First-principles data

reaction 5 Ti(CH3)2Cp2(g) + 13 SiH3N(CH3)2(g) → Ti5Si3(s) + 10 cyclo[CH(SiH3)CHCHCHCH](g) + 13 CH3NCH2(g) + 5 C2H4(g) + 16 H2(g)
functional: optB88-vdW//rev-vdW-DF2
remark: this method missed its lab check, putting depositions too far uphill
ΔE_elec of reaction: 27.67 eV
Gibbs free energy of reaction at 200 °C and 1 bar partial pressure of each gas: 6.79 eV
Gibbs free energy of reaction at 300 °C and 1 bar partial pressure of each gas: 3.19 eV
Gibbs free energy of reaction at 400 °C and 1 bar partial pressure of each gas: -0.43 eV